| crystal | symmetry | system | theory | result |
|---|---|---|---|---|
| ordered In$_{0.5}$Al$_{1.5}$O$_3$ | R3, rhombohedral | - | DFT (PBEsol) | computed widest gap near the Fermi level 3.661 eV; computed gap between filled and empty levels 3.661 eV |
| HfO2 | Pca21 | (100) surface, 5.2 Å film | DFT (PBEsol) | ionization energy 7.4 eV |